DFT results

ωB97M-V//ωB97X-D3(BJ) run on gas-phase reaction SiCl3(CH2CH2CH3) + SiF(OSiH3)3 → SiFCl2(CH2CH2CH3) + SiCl(OSiH3)3, second reactant: a molecular model of a fluoride; surface modeled: silica (remark: not checked against measurements) finished: reaction Gibbs energy Δ_rG at 100 °C and 1 bar = -3.0 kJ/mol, reaction Gibbs energy Δ_rG at 200 °C and 1 bar = -4.0 kJ/mol, reaction Gibbs energy Δ_rG at 300 °C and 1 bar = -4.8 kJ/mol, reaction Gibbs energy Δ_rG at 400 °C and 1 bar = -5.6 kJ/mol